Simulation summary

At the r²SCAN+rVV10 level, one Pd atom on free-standing monolayer 1H-MoTe2 with O in place of one Te of the upper face (where it lands from above) (remark: this method missed its lab check) shows a height above the sheet's mid-plane of 2.82 Å.
At the hybrid DFT (HSE06) level, Co_Hf in hafnium zirconate in Pc, monoclinic (an ordered alloy, in its lowest form at each charge) (remark: the supercell may bias an open shell's anisotropy; not checked against measurements) shows a slope of the formation energy with tensile biaxial strain in the (001) plane (charge -2, Fermi level at the valence band top) of -25 meV/% and a slope of the formation energy with tensile strain under uniaxial stress along [100] (charge -2, Fermi level at the valence band top) of 32 meV/%.
At the r²SCAN+rVV10 level, the reaction Mg-O + H2O → Mg-OH + H-O of one molecule with one Mg-O bond in amorphous-phase MgSiO3 (at one 1.91 Å bond picked for a low transition state, with the attacked Mg bonded to 5 O, and the leaving O to 1 Si and 2 Mg at angles of 88° and 170° to the bond) (remark: this method missed its lab check on reaction energies; a learned potential made the glass; other bonds change too; the search is unsure in glasses with a metal; the attacked bond doesn't fully break) shows a free energy of reaction (each gas at 1 bar, 25 °C) of -0.42 eV, a free energy of reaction (each gas at 1 bar, 400 °C) of 0.18 eV and a free energy of reaction (each gas at 1 bar, 900 °C) of 0.93 eV.
At the CCSD(T)//ωB97X-D3(BJ) level, gaseous ZrI2 (name: zirconium diiodide) (remark: not checked against measurements; a ground state's spin is unsure) shows an adiabatic electron affinity of 1.72 eV.
At the ωB97M-V//ωB97X-D3(BJ) level, neutral loss of H2O on electron ionization of gaseous AlH2(OH2) (products: AlH2⁺ + H2O + 2 e⁻) (remark: not checked against measurements) shows a thermochemical threshold energy at 0 K of 7.55 eV.
At the transition-state theory on r²SCAN+rVV10 level, the reaction Si-O + H2 → Si-H + H-O of one molecule with one Si-O bond in FSG (SiOF) with 7 at.% F (modeled as Si36F8O68) (at one 1.63 Å bond picked for a low product, with the attacked Si bonded to 4 O, and the leaving O to 2 Si at an angle of 123° to the bond) (remark: not checked against measurements; the glass is a bond-switching model; no tunnelling or back reaction) shows a log10 of the prefactor in s⁻¹ (including the zero-point term, 25 °C) of 11.7, a log10 of the rate constant in s⁻¹ (once the molecule is beside the bond, 400 °C) of -5.4, a log10 of the rate per bond in s⁻¹ (in equilibrium with the gas at 1 bar, 400 °C) of -10.4, a log10 of the prefactor in s⁻¹ (including the zero-point term, 400 °C) of 11.6, a log10 of the rate constant in s⁻¹ (once the molecule is beside the bond, 900 °C) of 1.7 and a log10 of the rate per bond in s⁻¹ (in equilibrium with the gas at 1 bar, 900 °C) of -3.1.
According to r²SCAN with semicore states, an In atom (bonded to 5 O at 2.08 to 2.24 Å) (the higher in coupling of 2 such) in amorphous In-Zn-O with In:Zn = 5:1 (defect-free, quenched sample 2) (remark: such values missed their lab check, which had only other elements; a learned potential made the glass) has a quadrupole coupling C_Q of ¹¹⁵In of 320 MHz.
At the r²SCAN+rVV10 level, an inhibitor layer of butyl(dimethylamino)dimethylsilane (bound by SiMe2(nBu)(NMe2) → SiC8H20N* + ½ H2) on clean (100) surface of TiN (1.78 nm² cell) (remark: this method missed its lab check on layers' densities and losses; this layer may not form) shows a reaction energy per added molecule (from 0 to 0.6 per nm²) of -1.32 eV, a reaction energy per added molecule (from 0.6 to 1.1 per nm²) of -1.44 eV, a reaction energy per added molecule (from 1.1 to 1.7 per nm²) of -0.92 eV and a reaction energy per added molecule (from 1.7 to 2.2 per nm²) of -0.70 eV.
According to LAK on r²SCAN geometries, an O atom (of a hydroxyl; neighbours In at 2.19 Å (which has 5 O), In at 2.25 Å (5 O), In at 2.54 Å (6 O); H at 0.978 Å; 0.98 Å from the defect) at interstitial H (charge +1; as a hydroxyl; nearest metals In at 2.6 Å, In at 2.6 Å, In at 2.6 Å, In at 3.1 Å and In at 3.5 Å) in In2O3 with an amorphous structure (remark: such values missed their lab check; a learned potential made the glass) has a quadrupole coupling C_Q of ¹⁷O of -5.73 MHz and a field-gradient asymmetry η of 0.69.
According to DFT (r2SCAN), a Zn atom (bonded to 4 O; 3.18 Å from the defect) at interstitial H (charge -1; as H on metal; nearest metals Zn at 1.9 Å, In at 2.0 Å, In at 2.2 Å, Zn at 3.2 Å and Ga at 3.3 Å) in amorphous In-Ga-Zn oxide (In:Ga:Zn = 5:1:6) (remark: such values missed their lab check; a learned potential made the glass; usually not the lowest form at this charge) has a quadrupole coupling C_Q of ⁶⁷Zn of -25.9 MHz and a field-gradient asymmetry η of 0.82.
According to hybrid DFT (HSE06), polar orthorhombic (Pca21) HfO2 with Sm on 12.5% of the cation sites and compensating vacancies on 3.12% of the O sites (stress-free, one quasi-random Hf28Sm4O62 cell) (remark: not checked against measurements) has a mean optical permittivity of 4.32.
According to scalar-relativistic Hartree-Fock, a neutral K atom interacting with a neutral Sn atom in vacuum (lowest electronic state found, relative to the separate atoms) (remark: not checked against measurements) has an interaction energy (0.6 Å apart) of 1000.6 eV, an interaction energy (0.7 Å apart) of 590.3 eV, an interaction energy (0.8 Å apart) of 365.3 eV, an interaction energy (0.9 Å apart) of 238.8 eV, an interaction energy (1 Å apart) of 162.3 eV and an interaction energy (1.1 Å apart) of 112.9 eV.